Computed values

* a single Au adatom on two layers of pseudomorphic Au on Ru(0001): r2SCAN+rVV10 (remark: the adatom is metastable, as it's lower once it enters or rearranges the surface; the added element's arrangement is assumed) nearest Au neighbor distance at the minimum-energy binding site 2.72 Å, adatom z coordinate at its ground-state site, with the clean surface's topmost atom at z = 0 2.09 Å, QTAIM (Bader) charge at the minimum-energy site -0.02 e, adatom local spin magnetic moment, magnitude, by Hirshfeld analysis at the energetically most favorable site 0.00 Bohr magnetons
* Mo monomer on Au(100): r2SCAN+rVV10 (remark: functionals disagree on its spin) nearest-neighbor Au distance at the saddle point of the minimum-barrier hop 2.64 Å, z_TS − z_top(clean) for the lowest-barrier hop 2.02 Å, atoms-in-molecules (AIM) charge at the saddle point of the minimum-barrier hop 0.66 e, unsigned Hirshfeld spin moment of the adatom in the transition state for the easiest hop 4.33 Bohr magnetons